At the r²SCAN+rVV10 level, the etch step (*Si)2(*SiBr)SiBr + H2O(g) → (*Si)2(*SiBr)Si(OH) + HBr(g) (H2O replacing Br) on Si(100)-(2×1):Br with one Br per dimer atom (cell area 1.18 nm²) (remark: this method missed its lab check on barriers; a higher saddle may lie on the way; the saddle covers only a later part of the step; the saddle covers only part of the step; the saddle may be that of another motion) shows a reverse barrier (from the adsorbed products) of 0.69 eV.
At the ωB97M-V//r²SCAN+rVV10 with a CCSD(T) cluster correction level, the etch step (*O)3Si(OH) + HF(g) → (*O)2SiF(OH) + *OH (HF breaking the Si-O back bond, with a neighbouring group of the surface as the proton's relay) on amorphous SiO₂ with an OH coverage of 4.1 nm⁻² (Si site with initial Si–O bond lengths of 1.60, 1.63, 1.64 and 1.64 Å, cell area 1.45 nm²) (remark: r2SCAN+rVV10 missed its lab check on barriers; a higher saddle may lie on the way; a lower path may exist; one patch of a glass that a learned potential made; one site of one small amorphous model; the saddle covers only a later part of the step; the saddle covers only part of the step; the surface is metastable, as it has a lower form) shows a reverse barrier of 1.86 eV.